DFT results

Ba2Cu2BiS5 (C2/m), (010) surface, 4.0 Å film; PET-MAD-S 1.6 (machine-learned potential); surface energy 0.45 J/m^2
Ti4GaGe7 (C2); HSE06; DOS near EF (about ±0.4 eV) 0.213 states/eV per atom
ZrPd6Au2(1 0 0) surface (C2/m), 12.6 Å thick film; HSE06; DOS near EF (about ±0.2 eV) 0.282 states/eV per atom
ordered Ga0.2Al0.8As0.2Sb0.8 (R3m); PET-OMat-S (machine-learned potential); formation energy -0.17 eV per atom